First-principles data

Hf2Zr2Si3GeO16 [P-4m2] / SevenNet-0 (machine-learned potential) / volume per atom: 11.4 Å3/atom
GaAl4N5 (gallium aluminum nitride) [R3m], O substitutional on N (site 1 of 5), 20% O / GGA-PBE (remark: doubtful) / total spin magnetic moment of the cell: 0.000 Bohr magnetons / max. atomic spin moment ms: 0.000 Bohr magnetons
YSc2N3 [Immm], (010) surface, 9.3 Å film / GGA-PBEsol / surface energy per unit area: 1.18 J m⁻²
SbInSeTe2, neutral Te-site vacancy (next to 3 Sb) in a sheet, 35-atom cell, from the pure elements / PET-OMAD-S+D3(BJ) (machine-learned potential) / defect formation energy: 1.13 eV